crystal  space group  case  theory  remark  equilibrium activation energy for diffusion by the Ir vacancy mechanism, relative to its most stable site (Ir-rich limit) [eV]  Q (V_Ir mechanism, equilibrium, Si-rich, from the most stable site) [eV]
iridium monosilicide (IrSi)  Pnma, orthorhombic  Cu impurity, rich limits from the elemental reference phases or the onset of spontaneous vacancy formation, neglecting secondary compound phases  RPBE on r2SCAN geometries  the same calculation in r2SCAN missed its lab check; this route is in doubt  4.42  3.10